## (43$\bar{7}$3) twin GB in TaN (WC prototype)
PBEsol + Landauer transport results
remark: the same calculation in r2SCAN missed its lab check on pure metals' clean boundaries; sensitive to the cell, as the crystal has few channels
specific resistance: 38.1 fΩ m²
mean reflection coefficient for electrons: 62.5 %
Landauer–Büttiker conductance per unit area: 0.01640 ×10¹⁵ S/m²

## the (112)[1-10] symmetric tilt grain boundary in C11b MoSi2
LAK + Landauer transport results
remark: the same calculation in r2SCAN missed its lab check on pure metals' clean boundaries; sensitive to the cell, as the crystal has few channels
specific resistance: 16.3 fΩ m²
mean reflection coefficient for electrons: 65.5 %
Landauer–Büttiker conductance per unit area: 0.04015 ×10¹⁵ S/m²

## (110)/(110) interface of body-centered cubic molybdenum and CsCl-type NiAl, listed from the bottom up, matched at 15:9 surface cells, strained by up to 1.3%, each crystal's close-packed rows turned from the last one's by 23°
r2SCAN + Landauer transport results
remark: this method missed its lab check on sharp joins of pure metals; an idealized interface
specific resistance: 1.36 fΩ m²
mean electron reflectivity seen from the lower Mo: 62.2 %
mean reflection probability, electrons incident from upper NiAl: 57.0 %
Landauer–Büttiker conductance per unit area: 0.4385 ×10¹⁵ S/m²

## fcc Rh(111) / one sheet of h-BN / fcc Rh(111) junction, listed from the bottom up, matched at 13:16:13 surface cells, strained by up to 1.8%, each crystal's close-packed rows turned from the last one's by 14° then 14°, the two leads aligned, taking the sheet's zigzag rows
r2SCAN + Landauer transport results
remark: this method missed its lab check on sharp joins of pure metals; an idealized interface; a layer is distorted or partly rebuilt
specific resistance: 2.08 fΩ m²
mean reflection coefficient for electrons: 82.0 %
Landauer–Büttiker conductance per unit area: 0.3942 ×10¹⁵ S/m²

## (023) twin in C54-type TiSi$_2$, with a the shortest axis and c the longest
PBEsol + Landauer transport results
remark: the same calculation in r2SCAN missed its lab check on pure metals' clean boundaries
specific resistance: 2.05 fΩ m²
mean reflection coefficient for electrons: 55.1 %
Landauer–Büttiker conductance per unit area: 0.2684 ×10¹⁵ S/m²

## Σ43 (335)[1-10] symmetric tilt grain boundary in fcc Cu
r2SCAN + Landauer transport results
remark: this method missed its lab check
specific resistance: 0.140 fΩ m²
mean reflection coefficient for electrons: 13.6 %
Landauer–Büttiker conductance per unit area: 0.9687 ×10¹⁵ S/m²

## Σ3 (112)[1-10] symmetric tilt grain boundary in rock-salt HfN
r2SCAN + Landauer transport results
remark: this method missed its lab check on pure metals' clean boundaries
specific resistance: 2.20 fΩ m²
mean reflection coefficient for electrons: 71.8 %
Landauer–Büttiker conductance per unit area: 0.3261 ×10¹⁵ S/m²

## the fcc Rh(111) / CsCl-type NiAl(110) junction, listed from the bottom up, matched at 13:7 surface cells, strained by up to 0.8%, close-packed rows parallel
LAK + Landauer transport results
remark: the same calculation in r2SCAN missed its lab check on sharp joins of pure metals; an idealized interface
specific resistance: 0.644 fΩ m²
mean electron reflectivity seen from the lower Rh: 66.9 %
mean reflection probability, electrons incident from upper NiAl: 28.1 %
Landauer–Büttiker conductance per unit area: 0.7376 ×10¹⁵ S/m²

## (10-13) twin boundary in WC-type WC
PBEsol with spin–orbit coupling + Landauer transport results
remark: the same calculation in r2SCAN missed its lab check on pure metals' clean boundaries
specific resistance: 9.63 fΩ m²
mean reflection coefficient for electrons: 70.6 %
Landauer–Büttiker conductance per unit area: 0.07330 ×10¹⁵ S/m²

## fcc Al(111) / C54 TiSi2(001) junction, listed from the bottom up, matched at 3:1 surface cells, strained by up to 1.5%, close-packed rows parallel, with a the shortest axis and c the longest
PBEsol + Landauer transport results
remark: the same calculation in r2SCAN missed its lab check on sharp joins of pure metals; an idealized interface
specific resistance: 1.46 fΩ m²
mean electron reflectivity seen from the lower Al: 75.8 %
mean reflection probability, electrons incident from upper TiSi$_2$: 30.5 %
Landauer–Büttiker conductance per unit area: 0.3646 ×10¹⁵ S/m²

## fcc Cu(111) / Lu-terminated C15 Al2Lu(111) junction, listed from the bottom up, matched at 13:3 surface cells, strained by up to 1.7%, each crystal's close-packed rows turned from the last one's by 16°
LAK + Landauer transport results
remark: the same calculation in r2SCAN missed its lab check on sharp joins of pure metals; an idealized interface
specific resistance: 1.39 fΩ m²
mean electron reflectivity seen from the lower Cu: 67.8 %
mean reflection probability, electrons incident from upper Al$_2$Lu: 31.8 %
Landauer–Büttiker conductance per unit area: 0.3575 ×10¹⁵ S/m²

## B20 CoSi(001)/O/B20 CoSi(001) junction with 28.6 O atoms/nm², listed from the bottom up, close-packed rows parallel
PBEsol + Landauer transport results
remark: the same calculation in r2SCAN missed its lab check on sharp joins of pure metals; an idealized interface; may not be converged; sensitive to the cell, as the crystal has few channels; tunneling, so only an order of magnitude; its magnetic state is unsure; a lower structure may exist
specific resistance: 2200 fΩ m²
mean reflection coefficient for electrons: 99.4 %
Landauer–Büttiker conductance per unit area: 0.0004516 ×10¹⁵ S/m²

## the Σ13 (52-70)[0001] symmetric tilt grain boundary in hcp Ru
LAK + Landauer transport results
remark: the same calculation in r2SCAN missed its lab check
specific resistance: 0.709 fΩ m²
mean reflection coefficient for electrons: 50.9 %
Landauer–Büttiker conductance per unit area: 0.7179 ×10¹⁵ S/m²

## fcc Cu(001) / fcc Ir(001) interface, listed from the bottom up, matched at 10:9 surface cells, strained by up to 1%, each crystal's close-packed rows turned from the last one's by 18°
LAK + Landauer transport results
remark: the same calculation in r2SCAN missed its lab check; an idealized interface
specific resistance: 0.862 fΩ m²
mean electron reflectivity seen from the lower Cu: 41.5 %
average electron reflection coefficient, incident from the top Ir: 68.7 %
Landauer–Büttiker conductance per unit area: 0.6394 ×10¹⁵ S/m²

## Σ11 (113)[1-10] symmetric tilt grain boundary in CsCl-type RhAl
PBEsol + Landauer transport results
remark: the same calculation in r2SCAN missed its lab check on pure metals' clean boundaries
specific resistance: 2.18 fΩ m²
mean reflection coefficient for electrons: 49.5 %
Landauer–Büttiker conductance per unit area: 0.2275 ×10¹⁵ S/m²

## hcp-Os(0001)/fcc-Cu(111) heterointerface, listed from the bottom up, matched at 13:16 surface cells, strained by up to 1.2%, each crystal's close-packed rows turned from the last one's by 14°
PBEsol + Landauer transport results
remark: the same calculation in r2SCAN missed its lab check; an idealized interface
specific resistance: 1.38 fΩ m²
mean electron reflectivity seen from the lower Os: 67.9 %
average electron reflection coefficient, incident from the top Cu: 58.9 %
Landauer–Büttiker conductance per unit area: 0.4579 ×10¹⁵ S/m²

## the W-rich antiphase boundary on (0 0 1) with displacement vector 1/3[0 0 -1] in C11b WSi2
PBEsol with spin–orbit coupling + Landauer transport results
remark: the same calculation in r2SCAN missed its lab check on pure metals' clean boundaries; sensitive to the cell, as the crystal has few channels
specific resistance: 16.3 fΩ m²
mean reflection coefficient for electrons: 70.6 %
Landauer–Büttiker conductance per unit area: 0.04323 ×10¹⁵ S/m²

## the CsCl-type IrAl(110) / C11b WSi2(110) junction, listed from the bottom up, matched at 11:8 surface cells, strained by up to 1.9%, each crystal's close-packed rows turned from the last one's by 13°
LAK + Landauer transport results
remark: the same calculation in r2SCAN missed its lab check on sharp joins of pure metals; an idealized interface; sensitive to the cell, as the crystal has few channels
specific resistance: 24.9 fΩ m²
avg. electron reflectance as seen from the bottom IrAl side: 88.7 %
mean reflection probability, electrons incident from upper WSi$_2$: 74.0 %
Landauer–Büttiker conductance per unit area: 0.03273 ×10¹⁵ S/m²

## C54 TiSi2(001) / 3 atomic planes of N-terminated rock-salt TiN(111) / bcc Mo(110) junction, listed from the bottom up, matched at 7:18:20 surface cells, strained by up to 3.1%, each crystal's close-packed rows turned from the last one's by 15° then 0°, with a the shortest axis and c the longest
r2SCAN + Landauer transport results
remark: this method missed its lab check on sharp joins of pure metals; an idealized interface; may not be converged
specific resistance: 3.67 fΩ m²
avg. electron reflectance as seen from the bottom TiSi$_2$ side: 61.9 %
average electron reflection coefficient, incident from the top Mo: 83.1 %
Landauer–Büttiker conductance per unit area: 0.1977 ×10¹⁵ S/m²

## Σ9 (111)/(-1-15)[1-10] asymmetric tilt grain boundary in bcc Nb
r2SCAN + Landauer transport results
remark: this method missed its lab check; may not be converged
specific resistance: 0.806 fΩ m²
mean probability of electron backscattering into the (111) grain for incidence from that grain: 60.0 %
mean probability of electron backscattering into the ($\bar{1}$$\bar{1}$5) grain for incidence from that grain: 61.1 %
Landauer–Büttiker conductance per unit area: 0.7505 ×10¹⁵ S/m²

## fcc-Al STGB Σ11(113) (tilt axis [1$\bar{1}$0])
LAK + Landauer transport results
remark: the same calculation in r2SCAN missed its lab check
specific resistance: 0.362 fΩ m²
mean reflection coefficient for electrons: 33.8 %
Landauer–Büttiker conductance per unit area: 0.9337 ×10¹⁵ S/m²

## the Σ99 (771)[1-10] symmetric tilt grain boundary in fcc Rh
r2SCAN + Landauer transport results
remark: this method missed its lab check; a lower structure may exist
specific resistance: 0.374 fΩ m²
mean reflection coefficient for electrons: 46.4 %
Landauer–Büttiker conductance per unit area: 1.240 ×10¹⁵ S/m²

## the B20 CoSi(001) / 4 atomic planes of rock-salt TiN(001) / B20 CoSi(001) junction, listed from the bottom up, matched at 1:2:1 surface cells, strained by up to 2.4%, each crystal's close-packed rows turned from the last one's by 23° then 23°
PBEsol + Landauer transport results
remark: the same calculation in r2SCAN missed its lab check on sharp joins of pure metals; an idealized interface; sensitive to the cell, as the crystal has few channels; its magnetic state is unsure
specific resistance: 235 fΩ m²
mean reflection coefficient for electrons: 94.3 %
Landauer–Büttiker conductance per unit area: 0.004012 ×10¹⁵ S/m²

## (11$\bar{2}$6) twin GB in MoP (WC prototype)
PBEsol + Landauer transport results
remark: the same calculation in r2SCAN missed its lab check on pure metals' clean boundaries
specific resistance: 1.61 fΩ m²
mean reflection coefficient for electrons: 54.6 %
Landauer–Büttiker conductance per unit area: 0.3384 ×10¹⁵ S/m²